Formula; Symmetry; Theory; Result
V2Ru5Rh; I4/mmm; r²SCAN; "elastic tensor component C11 524 GPa; elastic tensor component C12 132 GPa; elastic tensor component C13 240 GPa; elastic tensor component C33 410 GPa; elastic tensor component C44 206 GPa; elastic tensor component C66 93.6 GPa"
Ni5GaAs; P4/mmm; r²SCAN; "elastic tensor component C11 275 GPa; elastic tensor component C12 136 GPa; elastic tensor component C13 155 GPa; elastic tensor component C33 267 GPa; elastic tensor component C44 111 GPa; elastic tensor component C66 95.8 GPa"
LiMnF4; P2_1/c; r²SCAN+U; "elastic tensor component C11 96.4 GPa; elastic tensor component C12 43.8 GPa; elastic tensor component C13 38.3 GPa; elastic tensor component C22 91.3 GPa; elastic tensor component C23 56.0 GPa; elastic tensor component C33 113 GPa"
Ta2NbSe6; C2/m; r²SCAN+rVV10; elastic tensor component C46 21.0 GPa